[transition-state theory on r2SCAN+rVV10] α-cristobalite SiO2(101) with 4.9 single silanols per nm², reaction O-Ni(C5H5)* + H2O → O-Ni(OH)* + CpH (co-reactant's ligand exchange; following O-H* + NiCp2 → O-Ni(C5H5)* + CpH; the grafted Ni is bonded to one O of the surface), 1.63 nm² cell (remark: this method missed its lab check on barriers; a higher saddle may lie on the way; the products lie above the transition state): log10 of the number of barrier crossings per second per free site from the gas at 1 Torr, 100 °C = -2.6, log10 of the number of barrier crossings per second per free site from the gas at 1 Torr, 200 °C = -1.7, log10 of the number of barrier crossings per second per free site from the gas at 1 Torr, 300 °C = -1.1, log10 of the number of barrier crossings per second per free site from the gas at 1 Torr, 400 °C = -0.6, log k (base 10, s⁻¹) referenced to the adsorbed state, T = 100 °C = -1.7, log k (base 10, s⁻¹) referenced to the adsorbed state, T = 200 °C = 1.3